DFT results

Formula; Symmetry; Case; Functional; Result
Ba2C6Th; P21/c; -; r²SCAN+rVV10; volume 20 A^3/atom
NiO4Pd; P2/c; (100) surface; band alignment in G0W0 (on r²SCAN's bands); "G0W0 ionization potential 8.55 eV; one-shot GW electron affinity at the most stable facet 6.63 eV"
Hf2OsRe; Fm-3m; -; r2SCAN; volume 17 A^3/atom
Ga-doped Si with a doping level of 10^19.3 cm⁻³ and a growth temperature of 950 °C; -; -; VASP (PBEsol with hybrid band edges); "base-10 logarithm of the hole concentration per cm³ 19.30; log10 of the solubility limit in cm⁻³ 19.59; chemical potential excess over saturation -0.134 eV"